crystal & system & theory & remark & result \\
\hline
V_O + N near the interface of a-HfO$_{2}$ on a-InGa$_{3}$Zn$_{2}$O$_{8}$ & 1.4 Å into the amorphous InGa3Zn2O8 from interface 1 & DFT-r2SCAN & one site in one model; includes a wider rearrangement of the stack; a lower state of another sort isn't counted; a lower structure may be missing; not checked against measurements & binding energy of N relative to a free N atom (positive if bound), Fermi level at the CBM of amorphous InGa$_{3}$Zn$_{2}$O$_{8}$ 2.42 eV \\
V_O–N complex near the interface of SiO$_{2}$ with Si(001), model 3 & 0.4 Å into the amorphous SiO2 from interface 1 & HISS & one site in one model; the defect moves or rebonds away from this site; not checked against measurements & dissociation energy for release of a free N atom, defect charge q = +1 in both initial and final states 9.58 eV; nitrogen binding energy referenced to the free atom for a Fermi level at the silicon valence band edge (positive when bound) 7.23 eV; binding energy referenced to a single N atom in vacuum (Fermi level midway between the Si VBM and CBM, positive for exothermic binding) 6.52 eV \\